Simulation summary

Crystal  Case  Functional  Remark  Result
reaction Ru(cod)* + O* → Ru(cyclo[CCH2CH2CHCHCH2CH2CH])* + OH* on Ru(0001)  cod: 1,5-cyclooctadiene  RPBE//rev-vdW-DF2  this method puts whole depositions too far uphill  energy of reaction with all species adsorbed separately 0.58 eV
bare (110) face of molybdenum  reaction AcOH → C2H3O* + O* + H* (in which further bonds part too; AcOH = acetic acid), lateral cell area: 1.12 nm²  rev-vdW-DF2//r2SCAN+rVV10  not checked against measurements; other bonds change too  reaction energy from the separated reactants to the adsorbed products -4.04 eV